Simulation summary

niobium nitride (NbN) (P-6m2), Rh diffusion via vacancies, occupying the Nb lattice site, associated with a missing Nb atom; RPBE on r²SCAN geometries (remark: not checked against measurements; activation energies built on it missed their lab check); activation energy for migration within the (001) plane 2.85 eV; upper bound on the migration barrier for three-dimensional diffusion 3.52 eV; energy of the highest solute–vacancy exchange transition state above the lowest-energy solute–vacancy pair 2.65 eV
HfZrO4 (Pc), C on O's site, on the O site with 2 Hf + 2 Zr neighbours at a mean 2.19 Å, net spin 1 μB at charge +3 and 0 μB at charge +2; HSE06 (remark: it has rearranged away from the named sites; the host also self-traps holes; such energies were too low in their lab check); photon energy of vertical emission on hole capture at charge +2, if radiative 1.79 eV; Franck-Condon photoionization energy for hole release from charge +3 4.05 eV
reaction cyclo[CH(Si)CHCHCHCH]* → (Cp)* + Si* on Si-terminated Mo5Si3(110); rev-vdW-DF2; Si-C bond length in the transition state (breaking bond) 2.60 Å; abs(ν_imag) at the TS, rigid slab 95 cm-1; Q_ads^TS (Bader, net) -0.95 e; zero-point energy correction to the forward activation energy -0.04 eV
aqueous Si(CH2SiH3)(OH)2-NHSiH3 + H3PO4 + H3O⁺ reaction (Si–N cleavage, SiCN cluster model), 1 M pre-complexed etchant, +3 explicit H2O, associative route; LC-ωPBE-D3(BJ)/SMD//B3LYP-D4 (remark: this method missed its lab check); free energy of the pre-reaction complex with respect to the isolated reactants at 25 °C 9.9 kJ/mol; G(TS1) − G(separated reactants) for Si–O formation at 25 °C 43.7 kJ/mol; ΔGIM relative to the sum of the isolated reactants (adduct intermediate, T = 25 °C) 10.8 kJ/mol; Gibbs free energy change from the separated reactants to the product complex at 25 °C -53.0 kJ/mol